{"formula": "interstitial F in amorphous InGaZnO4 of low density (5.24 g/cm³)", "case": "at a site where it rests at charge -1 as a fluoride ion, with F bonded to Zn at 1.96 Å, In at 2.17 Å, Fermi level at the conduction band minimum, against ½F2", "xc": "HSE06 (relaxed in HSE06)", "remark": "a learned potential made the glass; not checked against measurements; one site in one model", "E_form, charge state -1 [eV]": -3.34}
{"formula": "aluminum oxide", "sg": "R-3c, No. 167", "case": "cleavage on the (11-20) plane, α-Al2O3 structure type, two oxygen-terminated surfaces, bulk layer spacing 0.54 Å at the cut", "xc": "r2SCAN+rVV10 on r2SCAN geometries", "remark": "not checked against measurements", "work of cleavage into two relaxed (1×1) surfaces [J/m2]": 5.06, "ideal work of separation W_sep to create two unrelaxed surfaces [J/m2]": 6.54, "maximum traction under rigid separation (estimated at the r2SCAN peak-traction opening) [GPa]": 50.9}
{"formula": "β-Ga2O3", "sg": "C2/m", "case": "C on O's site, charge -2, on the O site with 4 Ga at 1.87 to 2.07 Å, atom: O with 4 Ga at 1.81 to 2.32 Å, 2.8 Å from the defect", "xc": "PBEsol ΔSCF on r2SCAN geometries", "remark": "such values missed their lab check", "ΔEB(O 1s) relative to the same site in the perfect lattice [eV]": -1.38, "O 1s core-level shift with respect to the site-averaged pristine bulk value [eV]": -1.27}
{"formula": "an isolated pair of neutral Mg and Sr atoms", "case": "lowest electronic state found, relative to the separate atoms", "xc": "scalar-relativistic CCSD(T)", "remark": "not checked against measurements", "energy relative to the separated atoms at R = 0.25 Å [eV]": 5414.3, "energy relative to the separated atoms at R = 0.3 Å [eV]": 3534.2, "energy relative to the separated atoms at R = 0.35 Å [eV]": 2412.9, "energy relative to the separated atoms at R = 0.4 Å [eV]": 1720.1, "energy relative to the separated atoms at R = 0.45 Å [eV]": 1271.8, "energy relative to the separated atoms at R = 0.5 Å [eV]": 960.4}
{"formula": "C", "sg": "Fd-3m", "case": "interstitial B, charge +1, atom: C with 4 C at 1.40 to 1.58 Å, 2.2 Å from the defect", "xc": "HSE06 ΔSCF on r2SCAN geometries", "remark": "such values missed their lab check", "change in carbon 1s binding energy from its perfect-crystal value [eV]": 1.35}
{"formula": "the aqueous conversion of [Ba(C6H5O7)(H2O)5]⁻ (distorted dodecahedral, singlet, ligand bound by 1 alcohol OH and 2 carboxyl O, protonated at coordinated alcohol O) to [Ba(C6H5O7)(H2O)6]⁻ (capped square antiprismatic, singlet, ligand bound by 1 alcohol OH and 2 carboxyl O, protonated at coordinated alcohol O)", "case": "balanced by liquid water; ligand, in any protonation state: citrate", "xc": "ωB97M-V/SMD//B3LYP-D4 with no outer waters", "remark": "not checked against measurements", "change in standard Gibbs free energy at 25 °C [kJ mol⁻¹]": 18.3}
{"formula": "the gas-phase reaction SiH3(NHiPr) → SiH3 + NHiPr", "xc": "a collision-limit estimate on PBE0-D3(BJ)", "remark": "not checked against measurements", "common logarithm of an upper bound on the high-pressure-limit rate constant in s⁻¹ at 200 °C": -23.6, "common logarithm of an upper bound on the high-pressure-limit rate constant in s⁻¹ at 300 °C": -16.2, "common logarithm of an upper bound on the high-pressure-limit rate constant in s⁻¹ at 400 °C": -10.9}
{"formula": "β-silicon nitride", "sg": "P63/m, No. 176", "case": "germanium at the nitrogen position (Ge_N), 3-fold Si-coordinated N site, mean distance 1.74 Å, total magnetic moment 0 μB for q = +3 and 1 μB for q = +2, metastable configuration for q = +2", "xc": "r²SCAN", "remark": "it has rearranged away from the named sites; one charge is never the lowest (negative U); such energies were too low in their lab check", "vertical photoluminescence energy for electron capture at charge +3 [eV]": 3.43, "vertical photoionization energy for hole emission from charge state +3 [eV]": 1.56}
{"formula": "amorphous SiO2 with 4.1 OH/nm²", "case": "Mo(CO)6 adsorbed on a full inhibitor layer of 1,2,4-triazole (bound by triazole + OH* → C2H2N3* + H2O; 3.4 per nm²), simulation cell cross-section 1.45 nm²", "xc": "transition-state theory on r2SCAN+rVV10", "remark": "not checked against measurements; one patch of a glass that a learned potential made; the slab has a lower form; with estimated vibrations", "activation energy of non-dissociative desorption at 250 °C (Arrhenius) [eV]": 0.50, "log10 of the pre-exponential factor for molecular desorption in s⁻¹ at 250 °C": 16.4, "log10 of the first-order rate constant for molecular desorption in s⁻¹ at 150 °C": 10.5, "log10 of the first-order rate constant for molecular desorption in s⁻¹ at 250 °C": 11.6, "log10 of the first-order rate constant for molecular desorption in s⁻¹ at 350 °C": 12.4}
{"formula": "gaseous TaO(OH)2", "case": "name: dihydroxooxotantalum", "xc": "ωB97X-D3(BJ)", "Hirshfeld charge on Ta [e]": 0.75, "Hirshfeld charge of the lone O atom attached to the central Ta atom [e]": -0.43, "charge on each hydroxyl ligand (Hirshfeld) [e]": -0.16, "Hirshfeld spin population ρ_spin(Ta)": 0.98, "Hirshfeld spin on the terminal O bound directly to the central Ta": 0.00, "Hirshfeld spin population ρs of each hydroxo group": 0.01}
{"formula": "Al3Y (amorphous)", "case": "formed by rapid cooling of the melt", "xc": "GGA-PBEsol", "remark": "a learned potential made the glass", "Y-to-closest-Y separation (typ.) [Å]": 3.55, "typical Y→Al NN distance [Å]": 2.96, "Al-to-closest-Al separation (typ.) [Å]": 2.64}
{"formula": "Ge(111) with every top Ge atom bearing a single Cl", "case": "etch step (*Ge)3GeCl + HCl(g) → (*Ge)2GeCl2 + *GeH (HCl breaking the Ge-Ge back bond), 1.25 nm^2 surface supercell", "xc": "transition-state theory on HSE06-D3(BJ)//r2SCAN+rVV10", "remark": "r2SCAN+rVV10 missed its lab check on barriers", "log10 of the gas-surface reaction rate per open site in s⁻¹ at 1 Torr and 25 °C, gas phase as the initial state": -39.3, "log10 of the gas-surface reaction rate per open site in s⁻¹ at 1 Torr and 250 °C, gas phase as the initial state": -21.4, "log10 of the gas-surface reaction rate per open site in s⁻¹ at 1 Torr and 600 °C, gas phase as the initial state": -11.7, "base-10 logarithm of the forward rate constant in s⁻¹ at 25 °C, with the adsorbed state as the initial state": -33.1, "base-10 logarithm of the forward rate constant in s⁻¹ at 250 °C, with the adsorbed state as the initial state": -14.4}
{"formula": "SiH2I2 adsorbed on the clean Si-Co-Si-terminated CoSi2(111) surface", "case": "molecular adsorbate, areal density 0.91 nm⁻²", "xc": "r2SCAN+rVV10", "remark": "at best metastable, as a reacted form is lower in r2SCAN+rVV10", "Q_Bader(adsorbate), net [e]": 0.14, "change in surface work function due to the adsorbate [eV]": -0.89}
{"formula": "CF3 adsorbed on hydroxylated monoclinic HfO2(-111) with 2.3 × 10¹⁴ terminal and 2.3 × 10¹⁴ bridging OH per cm²", "case": "molecular adsorbate, areal density 0.76 nm⁻²", "xc": "rev-vdW-DF2//r2SCAN+rVV10", "remark": "not checked against measurements; a bond of the surface opens", "electronic adsorption energy ΔE_ads, exothermic negative [eV]": -0.90}
{"formula": "amorphous 3:1:2 indium-gallium-zinc oxide", "case": "O atom (bonded to 2 In and 2 Zn; 3.35 Å from the defect) at interstitial H (charge +1; as a hydroxyl; nearest metals Zn at 2.3 Å, Ga at 2.4 Å, Zn at 2.7 Å, In at 2.8 Å and Ga at 2.9 Å)", "xc": "LAK on r2SCAN geometries", "remark": "such values missed their lab check; a learned potential made the glass", "C_Q(¹⁷O) [MHz]": -2.49}
{"formula": "gas-phase reaction PH2(SMe) → PH2 + SMe", "xc": "PBE0-D3(BJ)", "remark": "not checked against measurements", "bond-breaking enthalpy at 298 K [kJ mol⁻¹]": 265.6, "entropy change of the reaction at 298 K and 1 bar [J/(mol K)]": 157}
{"formula": "one Pt atom on free-standing monolayer 1T-PtSe2 with one Pt vacancy", "case": "adatom arriving from the upper side, at its relaxed position", "xc": "r2SCAN+rVV10", "remark": "this method missed its lab check", "out-of-plane position relative to the sheet center plane [Å]": 2.92}
{"formula": "Si(OEt)4 adsorbed on a free monolayer of h-BN", "case": "molecular adsorbate, areal density 0.74 nm⁻²", "xc": "RPBE-D3//r2SCAN+rVV10", "remark": "not checked against measurements", "electronic adsorption energy ΔE_ads, exothermic negative [eV]": -0.68}
{"formula": "reaction Al(acac)* → Al* + acac* on Al-terminated θ-CuAl2(001) precovered with 10.9 O per nm²", "case": "1.46 nm² cell, acac: acetylacetonate", "xc": "r2SCAN+rVV10//rev-vdW-DF2", "remark": "the same calculation in rev-vdW-DF2 missed its lab check on clean surfaces' barriers; the surface itself rearranges; the layer has a lower arrangement that the search missed; the saddle has no imaginary mode on a rigid slab; counts from the reactant's rearranged layer; the top may be too high, as its layer is in a higher form than the reactant's; may include a further rebuilding of the surface; the barrier may be too low, as DFT didn't follow the whole path", "ETS − E(separately adsorbed products) [eV]": 2.43}
{"formula": "reaction cyclo[C(CH3)(NCH3)N(CH3)Si]* → SiN(C(CH3)(NCH3))(CH3)* on Ru(10-11)", "xc": "harmonic transition-state theory on RPBE//rev-vdW-DF2", "remark": "DFT didn't follow the whole path", "log10(k_rev/s⁻¹) at 300 °C": 6.2}
{"formula": "clean (111) surface of copper", "case": "N atom (in C2H6N; bonded to 2 C, and to 2 Cu of the surface) of the adsorbed product of the step SiMe3* → SiMe2* + Me* (earlier: SiMe3(NMe2) dissociates at its bond to NMe2), surface coverage 1.14 nm⁻²", "xc": "PBEsol ΔSCF on r2SCAN+rVV10 geometries", "remark": "not checked against measurements; the product may have lower forms", "N 1s BE shift from N attached to 2 C and one Si in TMSDMA vapor, after addition of the adsorbate-free substrate's work function [eV]": -1.05}
{"formula": "p(2×2) asymmetric-dimer structure of clean Si(100)", "case": "reaction BCl3 → BCl2* + Cl*, simulation cell cross-section 1.18 nm²", "xc": "optB88-vdW//r2SCAN+rVV10", "remark": "not checked against measurements", "adsorbed-product state energy with respect to the isolated reactants [eV]": -2.31}
{"formula": "monoclinic zirconium dioxide", "sg": "P21/c, No. 14", "case": "complex of nitrogen at the oxygen position and nitrogen at the oxygen position (N_O–N_O), charge +3, at a 3-fold site of O, C1 symmetry, atom: one of the defect's two N, with 1 N and 3 Zr as neighbours", "xc": "r²SCAN", "on-site force constant along the stiffest axis (all other atoms fixed) [eV/Å²]": 94.1, "middle eigenvalue of the on-site force-constant matrix with all other atoms held fixed [eV/Å²]": 7.08, "smallest eigenvalue of the on-site force-constant matrix with all other atoms held fixed [eV/Å²]": 5.30}
{"formula": "reaction cyclo[CH(SiCl2)CHCHCHCH]* → cyclo[CH(SiCl)CHCHCHCH]* + Cl* on Si-terminated ZrSi2(021) (axes c < a < b)", "xc": "rev-vdW-DF2", "remark": "this method missed its lab check", "activation energy from the adsorbed reactant [eV]": 0.66}